When the reaction [C9H17N2]* + Ru(tmm)(CO)3 → [C9H17N2]Ru(tmm)(CO)2* + CO (Ru(tmm)(CO)3 = tricarbonyl(trimethylenemethane)ruthenium) at a full inhibitor layer of 1,3-diisopropylimidazol-2-ylidene (bound by IiPr + H* → C9H17N2*; 0.7 per nm²) on methylated amorphous SiO₂ with 2.8 × 10¹⁴ Si-CH₃/cm² and 1.4 × 10¹⁴ OH/cm² (SiOCH model) (1.45 nm² cell, gas at 10 Pa) is calculated with transition-state theory on rev-vdW-DF2//r2SCAN+rVV10 (remark: not checked against measurements; a higher saddle may lie on the way; an upper limit; from a constrained structure, not a true saddle; one patch of a glass that a learned potential made; the slab may have a lower form; with estimated vibrations), the Arrhenius activation energy of the reaction from the adsorbed state at 250 °C is 2.52 eV, the log10 of the rate constant from the adsorbed state in s⁻¹ at 250 °C is -11.2 and the log10 of the reaction probability per surface collision at 250 °C is -24.9.
When Hf(NO3)4 adsorbed on a full inhibitor layer of (dimethylamino)trimethylsilane (bound by SiMe3(NMe2) + H* → SiC3H9* + C2H7N; 2.5 per nm²) on amorphous HfO₂ surface bearing 6.7 OH groups per nm² (1.19 nm² cell) is calculated with r2SCAN+rVV10 (remark: not checked against measurements; it binds more strongly between the inhibitors; one patch of a glass that a learned potential made), the molecular adsorption energy (negative if bound) is -0.67 eV.
When the reaction O-H* + MoCl5 → O-MoCl4* + HCl at a full inhibitor layer of phenylphosphonic acid (bound by PhPO3H2 + OH* → PC6H6O3* + H2O; 3.6 per nm²) on amorphous Al2O3 with 7.2 OH per nm² (1.11 nm² cell, gas at 10 Pa) is calculated with transition-state theory on r2SCAN+rVV10 (remark: not checked against measurements; a higher saddle may lie on the way; one patch of a glass that a learned potential made; other bonds change too; the slab has a lower form; with estimated vibrations), the log10(net TOF / s⁻¹) at 250 °C, without competing reactions is -29.4, the log10(net TOF / s⁻¹) at 400 °C, without competing reactions is -23.4 and the log10(net TOF / s⁻¹) at 550 °C, without competing reactions is -19.6.
When the reaction HfCl4 → HfCl3* + Cl* at a full inhibitor layer of benzenethiol (bound by PhSH → C6H5S* + ½ H2; 1.9 per nm²), less one molecule per cell, on clean ruthenium (0001) surface (1.57 nm² cell) is calculated with r2SCAN+rVV10, the Bader partial charge on the reacting Hf atom in the transition-state structure is 2.00 e and the Bader partial charge on the reacting Cl atom in the transition-state structure is -0.58 e.
When the reaction MoO2Cl2 → MoO2Cl* + Cl* at a full inhibitor layer of butanoic acid (bound by nPrCOOH → C4H7O2* + ½ H2; 5.6 per nm²) on clean TiN(100) (1.78 nm² cell) is calculated with r2SCAN+rVV10 (remark: not checked against measurements; from a constrained structure, not a true saddle; its electronic state is in doubt; the adsorbed precursor is ionized, so this holds only at about one per cell), the energy barrier with respect to the adsorbed state is 3.15 eV.
When the reaction Hf(OiPr)4 → Hf(OiPr)3* + OiPr* (Hf(OiPr)4 = tetraisopropoxohafnium) at a full inhibitor layer of aniline (bound by aniline → C6H6N* + ½ H2; 2.7 per nm²) on clean tungsten (110) surface (1.48 nm² cell, gas at 10 Pa) is calculated with transition-state theory on rev-vdW-DF2//r2SCAN+rVV10 (remark: not checked against measurements; the product can fall back, so it assumes a further step that takes 1 s; with estimated vibrations), the log10(net TOF / s⁻¹) at 150 °C, without competing reactions is -14.9, the log10(net TOF / s⁻¹) at 250 °C, without competing reactions is -15.6 and the log10(net TOF / s⁻¹) at 350 °C, without competing reactions is -16.1.
We ran r2SCAN+rVV10 on bis(cyclopentadienyl)nickel adsorbed on clean copper (111) surface (0.88 nm² cell) and found that its shortest distance from the molecule's C to the surface's Cu is 2.69 angstrom and its net Bader charge on the adsorbed molecule is 0.09 e.
When bis(ethylcyclopentadienyl)ruthenium adsorbed on a full inhibitor layer of aniline (bound by aniline → C6H6N* + ½ H2; 3.9 per nm²) on Mo(110), with half a layer of O in threefold hollows (2×1) (1.82 nm² cell, gas at 10 Pa) is calculated with transition-state theory on optB88-vdW//r2SCAN+rVV10 (remark: not checked against measurements; with estimated vibrations), the log10 of the equilibrium fractional coverage of the molecular (non-dissociated) precursor state at 250 °C, ignoring its reactions is -6.9.